According to HSE06 ΔSCF on r²SCAN+rVV10 geometries, a surface Ga atom (bonded to 3 N, and to O of the adsorbate; level with the adsorbate-free surface's top heavy atom) beside intact adsorbed AlMe2(OiPr) on bare (10-10) face of GaN (surface coverage 1.01 nm⁻²) (remark: its lab check passed, but had no case like this; at best metastable, as a reacted form is lower) has a Ga 2p3/2 binding energy shift relative to the substrate peak of 0.20 eV. According to r²SCAN ΔSCF on r²SCAN+rVV10 geometries, a surface Ga atom (bonded to 5 O, and to F of the adsorbate; 1.9 Å below the adsorbate-free surface's top heavy atom; Ga-O 1.88 to 2.12 Å, Ga-adsorbate F 2.06 Å) beside intact adsorbed MoF6 on hydroxylated β-Ga2O3(010), with 5.8 terminal OH and 5.8 bridging OH per nm² (coverage 0.73 per nm²) (remark: its lab check passed, but had no case like this; at best metastable, as a reacted form is lower; a bond of the surface opens) has a Ga 2p3/2 binding energy shift relative to the substrate peak of 0.58 eV, an initial-state part of BE(Ga 2p3/2) − BE(substrate Ga 2p3/2) of 0.33 eV and a ΔBE_final(Ga 2p3/2) vs. substrate peak of 0.25 eV.